| Compound | System | Theory | Remark | EA [eV] |
|---|---|---|---|---|
| Sb2Se3 | I-on-Se substitution (site 1 of 3) in a sheet, 8.33% I | WC | doubtful | 4.31 |